Q: What does DD-PBE0 give for fluorine substituting for oxygen in amorphous gallium zinc oxide with Ga:Zn = 1:1 (averaged over sites) (remark: a learned potential made the glass; not checked against measurements; some of its traps are shallow in r2SCAN, and may ionise in a larger cell)?
A: The (+1/-1) thermodynamic transition level below the conduction band edge is 0.29 eV.

Task: estimate the r²SCAN result for self-trapped holes (a peroxide at charge +2) in amorphous Ga-Zn oxide (Ga:Zn = 2:1) (in a few-Å radius around an O site at the VB edge, original nearest neighbors Ga 1.82 Å, Zn 1.85 Å, Zn 1.91 Å) (remark: a learned potential made the glass; not checked against measurements, and a related check on crystals missed; one site in one model; the holes would rather be in the valence band).
Answer: (+2/0) thermodynamic transition level below the conduction band edge 2.07 eV and (+2/0) thermodynamic transition level above the valence band edge -0.13 eV

Q: What does HSE06 (relaxed in HSE06) give for the O-site F dopant in amorphous InGaZnO (In/Ga/Zn = 1/3/6) (O site with initial bond lengths O–Zn = 1.92 and 1.97 Å, O–Ga = 2.03 Å, O–In = 2.23 Å) (remark: a learned potential made the glass; not checked against measurements; one site in one model; one of its charges may have a lower form; the ion has left its site, so it's more like an interstitial near a neutral vacancy; a lower form of another sort isn't counted)?
A: The (+1/-1) thermodynamic transition level below the conduction band edge is -0.38 eV.

Task: estimate the r²SCAN result for amorphous Ga2O3 containing an O_i defect (where at net charge 0 the defect is a peroxide dumbbell, its two O ends bound to Ga at 1.97/1.98 Å and 1.94/1.95 Å respectively) (remark: a learned potential made the glass; not checked against measurements, and a related check on crystals missed; a single hole may be bound too weakly; one site in one model; includes a lasting rearrangement of the glass).
Answer: (-1/-2) thermodynamic transition level below the conduction band edge 1.60 eV and (-1/-2) thermodynamic transition level above the valence band edge 0.81 eV

Task: estimate the r²SCAN result for fluorine substituting for oxygen in amorphous gallium zinc oxide with Ga:Zn = 1:5 (O site, first coordination shell in the undefected structure: 2 Ga (1.80, 1.82 Å) + 1 Zn (1.96 Å)) (remark: a learned potential made the glass; not checked against measurements; one site in one model; one of its charges may have a lower form; the ion has left its site, so it's more like an interstitial near a neutral vacancy; includes a lasting rearrangement of the glass).
Answer: (+1/-1) thermodynamic transition level below the conduction band edge -0.88 eV

Q: What does DD-PBE0 give for oxygen interstitial defect in a-In-Zn-O, In/Zn = 1/1 (site hosting a peroxo group at defect charge 0, one O having Zn neighbors at 1.96 and 2.09 Å, its partner Zn at 2.06 Å and In at 2.13 Å) (remark: a learned potential made the glass; not checked against measurements, and a related check on crystals missed; one site in one model)?
A: The (0/-2) thermodynamic transition level below the conduction band edge is 0.78 eV and the (0/-2) thermodynamic transition level above the valence band edge is 1.75 eV.

Task: estimate the DD-PBE0 result for H_i in a-In-Hf-Zn-O (In:Hf:Zn = 3:1:2) (145-atom model no. 6) (remark: a learned potential made the glass; not checked against measurements).
Answer: thermodynamic transition level (+1/-1) below EC (most favorable site per charge state, only hydride configurations at q = -1) -0.48 eV and +1/-1 transition level depth below the conduction band edge, from the global-minimum site of each charge state 0.11 eV

Task: estimate the DD-PBE0 result for oxygen interstitial defect in a-In-Ga-O, In/Ga = 1/1 (at a site where it rests at charge 0 as a peroxide ion, with O bonded to Ga at 1.89 Å, In at 2.21 Å, and O bonded to In at 2.15 Å, Ga at 2.27 Å, In at 2.37 Å) (remark: a learned potential made the glass; not checked against measurements, and a related check on crystals missed; a single hole may be bound too weakly; one site in one model).
Answer: (0/-1) thermodynamic transition level below the conduction band edge 1.54 eV, (-1/-2) thermodynamic transition level below the conduction band edge 1.67 eV, (0/-1) thermodynamic transition level above the valence band edge 1.97 eV and (-1/-2) thermodynamic transition level above the valence band edge 1.84 eV

Q: What does HISS give for F on O's site in amorphous In-Ga-Zn oxide (In:Ga:Zn = 2:3:1) (at an O site originally bonded to Ga at 1.87 Å, Ga at 1.93 Å, In at 2.18 Å) (remark: a learned potential made the glass; not checked against measurements; one site in one model)?
A: The (+1/-1) thermodynamic transition level below the conduction band edge is -0.91 eV.

Q: What does HISS give for the O-site N dopant in amorphous InGaZnO (In/Ga/Zn = 2/2/1) (O site, first coordination shell in the undefected structure: 2 Ga (1.85, 1.86 Å) + 1 In (2.25 Å)) (remark: a learned potential made the glass; not checked against measurements, and a related check on crystals missed; a single hole may be bound too weakly; one site in one model; includes a lasting rearrangement of the glass)?
A: The (0/-1) thermodynamic transition level below the conduction band edge is 0.79 eV.

Task: estimate the DD-RSH-CAM result for the Ni_i defect in ferroelectric LiTaO3 (R3c) (remark: a lower state may be missing; less sure for a partly filled d or f shell; this method missed its lab check).
Answer: (+2/0) thermodynamic transition level below the conduction band edge 0.19 eV

Task: estimate the HSE result for the O-site N dopant in amorphous InGaZnO (In/Ga/Zn = 3/1/2) (O site, original bond lengths Zn–O 1.93 Å, In–O 2.17 Å, Zn–O 2.22 Å, In–O 2.26 Å) (remark: a learned potential made the glass; not checked against measurements, and a related check on crystals missed; a single hole may be bound too weakly; one site in one model; includes a lasting rearrangement of the glass).
Answer: (+1/0) thermodynamic transition level below the conduction band edge 0.41 eV and (+1/0) thermodynamic transition level above the valence band edge 1.60 eV

Q: What does HSE give for oxygen vacancy (V_O) in amorphous indium tantalum oxide with In:Ta = 5:1 (average of 3 O sites with 3 nearest-neighbor In) (remark: a learned potential made the glass; not checked against measurements; the RPA puts such levels lower in energy; single trapped electrons weren't searched, and may be lower in hybrids; at some sites another trap is over 1 eV lower)?
A: The E_CBM − E(+2/0) with both charge states at the same site is 0.30 eV.

Q: What does DD-PBE0 give for interstitial H in amorphous In-Ga-Sn-Zn oxide (In:Ga:Sn:Zn = 2:1:1:2) (145-atom model no. 4) (remark: a learned potential made the glass; not checked against measurements)?
A: The thermodynamic transition level (+1/-1) below EC (most favorable site per charge state, only hydride configurations at q = -1) is -0.79 eV and the +1/-1 transition level depth below the conduction band edge, from the global-minimum site of each charge state is -0.48 eV.

Task: estimate the DD-PBE0 result for hydrogen interstitial defect in a-In-Ti-O, In/Ti = 5/1 (155-atom model no. 1) (remark: a learned potential made the glass; not checked against measurements).
Answer: thermodynamic transition level (+1/-1) below EC (most favorable site per charge state, only hydride configurations at q = -1) -0.61 eV and +1/-1 transition level depth below the conduction band edge, from the global-minimum site of each charge state -0.15 eV

Task: estimate the DD-PBE0 result for nitrogen substituting for oxygen in amorphous gallium zinc oxide with Ga:Zn = 5:1 (O site, first coordination shell in the undefected structure: 2 Ga (1.81, 1.92 Å) + 1 Zn (2.02 Å)) (remark: a learned potential made the glass; not checked against measurements, and a related check on crystals missed; one site in one model).
Answer: (+1/-1) thermodynamic transition level below the conduction band edge 2.11 eV and (+1/-1) thermodynamic transition level above the valence band edge 2.60 eV

Q: What does HSE06 (relaxed in HSE06) give for O_i in a-In-Ga-Zn-O (In:Ga:Zn = 2:1:1) (site whose q = 0 relaxed structure is a peroxide, In–O distances 2.25 and 2.34 Å to one O and 2.23, 2.29 and 2.30 Å to its partner) (remark: a learned potential made the glass; not checked against measurements, and a related check on crystals missed; the RPA puts such levels lower in energy; one site in one model; includes a lasting rearrangement of the glass)?
A: The (0/-2) thermodynamic transition level below the conduction band edge is 0.83 eV.

Task: estimate the DD-RSH-CAM result for the Ru_Zr defect in m-ZrO2 (remark: less sure for a partly filled d or f shell).
Answer: (-2/-4) thermodynamic transition level below the conduction band edge 0.40 eV

Task: estimate the r²SCAN result for the V_O+H complex in a-InWO with In:W = 5:1 (averaged over sites) (remark: a learned potential made the glass; not checked against measurements; the RPA puts such levels lower in energy; single trapped electrons weren't searched, and may be lower in hybrids; some of its traps are shallow in r2SCAN, and may ionise in a larger cell).
Answer: (+1/-1) thermodynamic transition level below the conduction band edge -0.60 eV and EC − ε(+1/-1) after any downhill hop in each charge state -0.71 eV

Q: What does HSE06 (relaxed in HSE06) give for oxygen vacancy (V_O) in amorphous indium tin oxide with In:Sn = 1:1 (averaged over sites) (remark: a learned potential made the glass; not checked against measurements; the RPA puts such levels lower in energy; some of its traps are shallow in r2SCAN, and may ionise in a larger cell)?
A: The (+2/0) thermodynamic transition level below the conduction band edge is -0.36 eV, the EC − ε(+2/0) after any downhill hop in each charge state is -0.47 eV and the E_CBM − E(+2/0) with both charge states at the same site is -0.11 eV.

Task: estimate the DD-PBE0 result for interstitial H in amorphous In-Mg oxide (In:Mg = 5:1) (mean over sites) (remark: a learned potential made the glass; not checked against measurements; some of its traps are shallow in r2SCAN, and may ionise in a larger cell).
Answer: (+1/-1) thermodynamic transition level below the conduction band edge -0.73 eV and EC − ε(+1/-1) after any downhill hop in each charge state -0.73 eV

Q: What does HSE give for H_i in a-Ga-Sn-Zn-O (Ga:Sn:Zn = 1:2:4) (averaged over sites) (remark: a learned potential made the glass; not checked against measurements; the RPA puts such levels lower in energy)?
A: The (+1/-1) thermodynamic transition level below the conduction band edge is -0.37 eV, the EC − ε(+1/-1) after any downhill hop in each charge state is -0.37 eV and the position of the (+1/-1) defect level below the bottom of the conduction band (hydride centres only in the -1 state) is -0.89 eV.

Q: What does DD-RSH-CAM give for the Sb_Ga defect in CuAu-ordered GaAlAs2 (ordered phase of the alloy) (remark: a charge may not be stable)?
A: The (0/-1) thermodynamic transition level below the conduction band edge is 0.02 eV.

Q: What does HSE give for an O vacancy in amorphous In-W-Zn oxide (In:W:Zn = 3:1:2) (mean over 4 sites with 2 In + 2 Zn around the O site) (remark: a learned potential made the glass; not checked against measurements; the RPA puts such levels lower in energy; single trapped electrons weren't searched, and may be lower in hybrids; at some sites another trap is over 1 eV lower)?
A: The E_CBM − E(+2/0) with both charge states at the same site is 0.33 eV.

Q: What does HSE give for O_i in a-In-Ga-Zn-O (In:Ga:Zn = 2:1:3) (at a site where it rests at charge 0 as a peroxide ion, with O bonded to Zn at 1.95 Å, Zn at 2.13 Å, In at 2.24 Å, and O bonded to Zn at 2.02 Å, Ga at 2.16 Å, Zn at 2.47 Å) (remark: a learned potential made the glass; not checked against measurements, and a related check on crystals missed; the RPA puts such levels lower in energy; one site in one model)?
A: The (0/-2) thermodynamic transition level below the conduction band edge is 0.82 eV.

Task: estimate the HSE06 (relaxed in HSE06) result for hydrogen interstitial defect in a-In-Si-O, In/Si = 14/1 (mean value over samples) (remark: a learned potential made the glass; not checked against measurements; the RPA puts such levels lower in energy).
Answer: thermodynamic transition level (+1/-1) below EC (most favorable site per charge state, only hydride configurations at q = -1) -1.31 eV

Q: What does HSE give for N on O's site in amorphous Ga-Zn oxide (Ga:Zn = 1:2) (mean over 3 sites with 2 Ga + 1 Zn around the replaced O) (remark: a learned potential made the glass; not checked against measurements, and a related check on crystals missed; a single hole may be bound too weakly)?
A: The (+1/0) thermodynamic transition level below the conduction band edge is 1.43 eV, the (0/-1) thermodynamic transition level below the conduction band edge is 1.33 eV, the (+1/0) thermodynamic transition level above the valence band edge is 1.35 eV and the (0/-1) thermodynamic transition level above the valence band edge is 1.44 eV.

Task: estimate the HISS result for interstitial O in amorphous In-Ga-Zn oxide (In:Ga:Zn = 4:1:1) (at a site where it rests at charge 0 as a peroxide ion, with O bonded to Ga at 2.00 Å, In at 2.26 Å, Zn at 2.30 Å, and O bonded to Zn at 1.99 Å, Ga at 2.03 Å, In at 2.28 Å) (remark: a learned potential made the glass; not checked against measurements, and a related check on crystals missed; one site in one model; includes a lasting rearrangement of the glass).
Answer: (0/-2) thermodynamic transition level below the conduction band edge 1.57 eV and (0/-2) thermodynamic transition level above the valence band edge 1.69 eV

Task: estimate the HSE result for O_i in a-In-Ga-Zn-O (In:Ga:Zn = 5:1:6) (at a site where it rests at charge 0 as a peroxide ion, with O bonded to Ga at 1.88 Å, In at 2.37 Å, and O bonded to Zn at 2.01 Å, Zn at 2.12 Å, In at 2.36 Å) (remark: a learned potential made the glass; not checked against measurements, and a related check on crystals missed; a single hole may be bound too weakly; one site in one model; includes a lasting rearrangement of the glass).
Answer: (-1/-2) thermodynamic transition level below the conduction band edge 0.87 eV

Q: What does HISS give for the O-site Cl dopant in amorphous InGaZnO (In/Ga/Zn = 1/1/2) (O site with initial bond lengths O–Zn = 1.94 and 2.00 Å, O–In = 2.12 Å, O–Ga = 2.14 Å) (remark: a learned potential made the glass; not checked against measurements; one site in one model; one of its charges may have a lower form; includes a lasting rearrangement of the glass)?
A: The (+1/-1) thermodynamic transition level below the conduction band edge is -0.56 eV.

Task: estimate the rev-vdW-DF2 result for Zn_W in free-standing monolayer 2H-WS2 (remark: such values missed their lab check).
Answer: (-1/-2) thermodynamic transition level below the conduction band edge -0.16 eV

Task: estimate the r²SCAN with HSE06 band edges result for the Si_F defect in rhombohedral YOF (remark: a charge may not be stable; an unsure finite-size correction; the carriers may be the host's own; the host's gap may be too narrow; the carriers probably lie mostly on the host's atoms).
Answer: (-3/-4) thermodynamic transition level below the conduction band edge 0.06 eV